ordered LiAl0.25Ga0.75Se2 in I-4m2, #119 by HSE06 -> ΔH_mix relative to LiGaSe2 (P-4m2) and LiAlSe2 (P-4m2) 0.313 meV per atom